Calculated properties

When PbSiGe2 (space group Amm2) (-0.8% uniaxial strain along [100]) is calculated with r2SCAN meta-GGA, the volume is 26.0 Å³ per atom.

When ordered In0.4Al0.6As0.2P0.8 (space group R3m) is calculated with DFT (PBEsol), the mean electron mass is 0.35 electron masses.

When C10H4F3NO2S (space group P2_1/c) is calculated with rVV10, the lowest optical phonon at the zone centre (negative if imaginary) is 16.41 cm⁻¹.

When Ga2PSb (space group P3m1) (P3m1 order with 12% unlike pairs) is calculated with HISS+SOC (remark: doubtful: so small a gap may close between the k-points), the calculated band gap is 0.09 eV.

We ran HSE06 hybrid DFT on ordered Al0.75Ga0.25PS3Se (space group P1) (+0.5% biaxial strain parallel to (001)) and found that its calculated smallest direct gap is 3.280 eV.

When HfGeO4 (space group Pc) is calculated with DFT (PBEsol), the calculated smallest direct gap is 3.663 eV.

When C16F8I2 (space group P21/c) (at 6 GPa) is calculated with rVV10, the hole mass (harmonic mean over directions) is 1.653 m_e.

We ran r²SCAN-L on ordered PtS0.2Se1.6Te0.2 (space group P3m1) and found that its calculated band gap is 0.00 eV.